## BiAg5Ba2S6 [C2/m]
HSE06 results
calculated maximum bandgap in the neighbourhood of the Fermi energy: 2.096 eV
calculated HOMO-LUMO energy gap ΔEHL: 2.096 eV

## CaHOAt (010) [C2/m], 8.3-Å-thick slab
TM results
remark: doubtful: it includes the strain energy of another functional's geometry
surface energy: 0.4 J m⁻²

## tetragonal barium peroxide (100) [I4/mmm], 9.4-Å-thick slab
HSE12 results
calculated direct band gap: 3.199 eV

## Ga4CoRu2Sc (11-20) [R-3m], 10.6-Å-thick slab
r2SCAN+rVV10 results
remark: doubtful: it includes the strain energy of another functional's geometry
surface energy: 1.8 J m⁻²

## Sn3SiO8 [P-4m2]
r2SCAN results
formation energy per atom: -1.7 eV/atom

## Cu5Sb [C2/m]
LDA results
density of electronic states g(E) within roughly 0.2 eV on either side of the Fermi level: 0.261 states/eV per atom

## Al6CrTi [P4/mmm], neutral missing aluminum atom (next to 8 Al and 4 Ti), periodic cell with 32 atoms
r2SCAN results
density of electronic states g(E) within roughly 0.4 eV on either side of the Fermi level: 0.439 states/eV per atom
spin polarisation in the vicinity of the Fermi level: -20.23 %
net spin magnetisation per cell: 10.29 μ_B
largest local spin magnetic moment μ_spin: 2.824 μ_B

## Ti4LaBa3O12 [P4/mmm], strontium substituting for barium (site 2 of 3), site fraction 1/6
r2SCAN results
energy of substitution: -0.3 eV

## NiLa2Ba2Te2O12 [R-3], neutral missing barium atom, 38-atom cell, chemical potentials of the pure elements
r2SCAN+rVV10 results
remark: doubtful: it includes the strain energy of another functional's geometry
formation enthalpy: 10.5 eV

## SnGaMg4, slab cut parallel to the (101) plane, approximately 11 Å thick, {111} in cubic notation, with aluminum replacing the outermost magnesium
HSE06 results
E_vac − EF: 3.9 eV

## Mo3W2Ta3 [R-3m], neutral boron at an interstitial site, periodic cell with 32 atoms
r2SCAN+SOC results
density of electronic states g(E) within roughly 0.4 eV on either side of the Fermi level: 0.506 states/eV per atom

## Co5La2B4 [Fmmm], zinc substituting for cobalt (site 2 of 3), site fraction 1/15
r2SCAN results
energy of substitution: 1.5 eV